First-principles data

Within HSE06, Sc incorporated on the Zr sublattice paired with Ga incorporated on the Zr sublattice (ScZr–GaZr) in monoclinic zirconia in P2₁/c, #14 (charge -1, spin 1/2, about C1 symmetry, nucleus: Zr with 7 O at 2.05 to 2.27 Å, 3.68 Å from the atom with the most spin) (remark: this charge is never the stable one; the isotropic part is numerically unsure by about 3 MHz; the isotropic part lacks core polarization) is found to have a ⁹¹Zr isotropic hyperfine coupling constant of 0.76 MHz.